DFT results

MnP-type nickel monosilicide [Pnma] was studied in LDA (VWN), where its density of states within about 0.4 eV of the Fermi level equals 0.282 states/eV per atom.
La2MnRh2 [Immm] was studied in BEEF-vdW, where its density of states within about 0.4 eV of the Fermi level equals 0.847 states/eV per atom, its spin polarisation near the Fermi level equals -29.89 % and its largest spin moment on one atom equals 3.626 μB.